Simulation summary

bare (111)-oriented iridium surface, surface Ir atom (bonded to H and 9 Ir; level with the adsorbate-free surface's top heavy atom; one of 2 alike) beside reacted dicobalt hexacarbonyl tert-butylacetylene (split into C10H9Co2O4 (on Ir), 2 × CO (on Ir) and H (on Ir)), coverage = 0.63/nm2
functional: r²SCAN+rVV10
remark: other products may be lower
bond length Ir-H: 1.94 Å
shortest bond length Ir-Ir: 2.66 Å
longest bond length Ir-Ir: 2.78 Å